crystal	symmetry	system	experiment	theory	remark	result
MnPd10	C2/m	(001) surface, 5.9 Å thick film	-	DFT-r2SCAN	-	density of states within about 0.2 eV of the Fermi energy 1.189 states/eV per atom; degree of spin polarisation around EF -21.62 %; maximum local spin moment 4.210 μ_B
ordered ZnSi0.75Ge0.25O3	P-1	-	-	DFT-PBEsol	-	crystal density 5.910 g cm⁻³; avg. NN distance rNN 1.840 angstrom; lattice parameter a 4.870 angstrom; cell parameter along the b axis 4.962 angstrom; lattice parameter c 7.098 angstrom; mean nearest-neighbour (NN) distance of germanium for a coordination number of 6 1.898 angstrom
RhPt2Bi4	C2/m	neutral bismuth on the rhodium site, relative to the pure elements, supercell of 28 atoms	-	PET-OMAD-S (machine-learned potential)	-	defect formation enthalpy ΔHf 2.16 eV
Zr4PtGa3	Pmm2	gold replacing platinum, 1 out of 4	-	r²SCAN+SOC	-	density of states within about 0.4 eV of the Fermi energy 0.633 states/eV per atom
Y4PtZn2Al	R-3m	(11-20) surface, 5.0 Å thick film	-	DFT (LDA)	-	density of states within about 0.2 eV of the Fermi energy 1.093 states/eV per atom
Mo2RuNi	-	(100) film, about 8 Å thick ({110} on the underlying tetragonal axes), with Pt for the outermost Ni	-	BEEF-vdW	-	density of states within about 0.2 eV of the Fermi energy 0.921 states/eV per atom
YRu2Ga2B	P4/mmm	-	-	OFR2	-	density of states within about 0.4 eV of the Fermi energy 0.363 states/eV per atom
ordered Hf0.75Zr0.25S0.5Se1.5	Pm	2D form, 2-layer	-	DFT (LDA)	-	theoretical smallest direct gap 0.482 eV
MgZn5S5Te	P3m1	neutral Zn interstitial, 48-atom cell	-	r²SCAN+D3(BJ)-ATM	-	theoretical max. energy gap near EF 0.719 eV; theoretical energy gap between occupied and unoccupied states 0.719 eV
YbAuIn2	Cmcm	(001) surface, 3.8 Å thick film	-	DFT-PBEsol	doubtful	density of states within about 0.2 eV of the Fermi energy 1.230 states/eV per atom
Ca2Cu2Ga	-	film, in (100) orientation,, ca. 8 Å thick, outermost calcium exchanged for cadmium	-	DFT-PBEsol	-	work function Φ 4.45 eV
PrIrGe	Pnma	(010) surface, 4.4 Å film	-	PBEsol+SOC	-	density of states within about 0.2 eV of the Fermi energy 2.573 states/eV per atom; maximum local spin moment 2.031 μ_B; magnitude of the largest atomic orbital magnetic moment 1.490 μ_B
stannite Cu2ZnGeS4	I-42m	Cr substituting for Cu, 1 in 10	undoped Cu2ZnGeS4 (stannite, I-42m): band gap 2.25 eV (300 K, direct)	DD-r²SCANH	doubtful	theoretical max. energy gap near EF 0.954 eV
HfGe	Fm-3m	-	-	DFT-HSE06	-	density of states within about 0.4 eV of the Fermi energy 0.163 states/eV per atom
Cu2O	Cmcm	(110) surface, 13.1 Å thick film	bulk Cu2O (Pn-3m): band gap 2.0 eV (0 K)	DFT (LDA)	-	theoretical smallest direct gap 0.632 eV
ordered Cd0.6Zn0.4S0.4Te0.6	R3m	-	-	DFT-PBEsol	-	volume 27.8 Å3/atom
MgLa12In3	P4/mmm	neutral La vacancy (site 1 of 5), 32-atom cell	-	DFT-PBEsol	-	density of states within about 0.4 eV of the Fermi energy 1.247 states/eV per atom
PdAuCu3	C2/c	-	-	DFT-r2SCAN	-	formation energy per atom -0.11 eV/atom
Au3In5Sb	Imm2	(010) surface, 20.9 Å thick film	-	WC	doubtful: it includes the strain energy of another functional's geometry	specific surface energy 0.71 J m-2
InPbClI2	Cmcm	2D form, 2-layer	-	N12-SX	-	electron affinity 2.66 eV
Ba2SnBiO6	Fm-3m	-	-	OFR2	-	density of states within about 0.4 eV of the Fermi energy 0.107 states/eV per atom
MgLaYAl	-	film, in (110) orientation,, ca. 8 Å thick, outermost lanthanum exchanged for cerium	-	DFT-PBEsol	-	avg. NN distance rNN 3.151 angstrom; distance between the outermost atomic planes 5.679 angstrom; distance from a substituent to the closest unsubstituted atom of the slab 3.115 angstrom
MgZnTe2	Pnma	(001) surface, 11.5 Å film	-	DFT-PBEsol	-	theoretical band gap Eg 1.77 eV
Fe3Ge	Pm-3m	Be substituting for Fe, 1 in 24	-	DFT-PBEsol	doubtful	energy of substitution 0.06 eV
Co4Ni3	Immm	(100) surface, 6.1 Å thick film	-	r²SCAN+rVV10	-	density of states within about 0.2 eV of the Fermi energy 0.730 states/eV per atom; degree of spin polarisation around EF -72.55 %; maximum local spin moment 2.107 μ_B
SrMgGa4	P-6m2	(11-20) surface, 4.4 Å thick film	-	DFT-PBEsol	-	work function Φ 3.73 eV
Ga6NAs4Sb	Cm	neutral gallium self-interstitial, relative to the pure elements, supercell of 36 atoms	-	DFT-HSE06	doubtful: it includes the strain energy of another functional's geometry	defect formation enthalpy ΔHf 0.66 eV
Mn8N	Fm-3m	(111) surface, 8.2 Å thick film	-	DFT-PBEsol	doubtful	specific surface energy 3.17 J m-2
TiCuSb	I4/mmm	(001) surface, 13.4 Å film	-	DFT-r2SCAN	-	specific surface energy 0.80 J m-2
IrIn2BiO8	Cmmm	(010) surface, 3.5 Å film	-	DFT-PBEsol	not the ground state	maximum local spin moment 0.731 μ_B
Ni3AgAl4	R3m	-	-	PBEsol+DMFT	-	theoretical band gap Eg 0.00 eV
Cs2SeS2	Cmc21	neutral Cs interstitial, 40-atom cell	-	DFT-r2SCAN	-	largest displacement magnitude among host-lattice atoms 1.722 angstrom